Calculated properties

compound, space group, functional, remark, highest phonon wavenumber at q = 0 (without LO–TO splitting) [cm^-1]
cubic ZnAg₃, Pm-3m, DFT-PBEsol, without LO-TO splitting, 179